First-principles data

CaCd2P2 (P-3m1), (11-20) surface, 4.3 Å film by PBE0@PBE => IP 5.39 eV